Crystal; System; Theory; Remark; Result
amorphous InGaZnO4 (cooled at 3 K/ps); "Zn atom (bonded to 4 O; 2.42 Å from the defect) (the higher in shift of 2 such) at interstitial H (charge +1; as a hydroxyl; nearest metals In at 2.3 Å, Zn at 2.4 Å, Zn at 2.4 Å, Ga at 2.7 Å and In at 2.8 Å)"; r2SCAN; "not checked against measurements; a learned potential made the glass; includes a lasting rearrangement of the glass; without the cell's charged background, about 0.2 eV higher per unit of positive charge; with the core hole its sign may differ"; "initial-state chemical shift of the Zn 1s binding energy from its mean in the defect-free film 0.29 eV; initial-state Zn 1s core-level binding energy shift relative to the same atom in the defect-free structure 0.18 eV"
amorphous SiO2 with an OH coverage of 4.1 nm⁻²; etch step (*O)2SiF(OH) + HF(g) + HF(g) → (*O)SiF2(OH) + *OH + HF(g) (HF breaking the Si-O back bond, with a second HF as the proton's relay), starting geometry around one Si atom: Si-F bond of 1.59 Å, Si-O bonds of 1.59, 1.61 and 1.63 Å, in a cell of 1.45 nm²; r2SCAN+rVV10; "one patch of a glass that a learned potential made; one site of one small amorphous model; the reference surface relaxed to a lower form; the surface is metastable, as it has a lower form"; "ZPE(TS) − ZPE(adsorbed state) -0.08 eV; zero-point contribution to the energy of the transition state above the separated reactants 0.08 eV; ΔZPE for co-adsorbing both reactant molecules prior to reaction 0.15 eV; zero-point contribution to the reaction energy with reactants and products both at infinite separation 0.08 eV"